Simulation summary

When Pd₄Ag₄AlGa (Cmmm) is calculated with LDA (remark: doubtful: it includes the strain energy of another functional's geometry), the excess enthalpy over a mechanical mixture of I4/mmm Pd₂Ag₂Al and I4/mmm Pd₂Ag₂Ga is -1.357 meV per atom.